Simulation summary

Ru<sub>2</sub>Ti<sub>3</sub>(101) slab (P4/mmm), 9.0 Å thick / r2SCAN meta-GGA / work function: 3.76 eV
BiAlS<sub>2</sub>(110) slab (P2/c), 9.6 Å thick / WC (remark: doubtful: it includes the strain energy of another functional's geometry) / surface energy per unit area: 0.77 J m⁻²
Cu<sub>2</sub>YMg<sub>4</sub> (R-3m), neutral yttrium on the magnesium site (4-fold site), supercell of 28 atoms / r2SCAN+SOC / average DOS within approximately ±0.4 eV of the Fermi level: 0.458 states/eV per atom
Zn<sub>2</sub>Au<sub>2</sub>Pd(10-11) slab (R-3m), 10.8 Å thick / r2SCAN meta-GGA / work function: 4.22 eV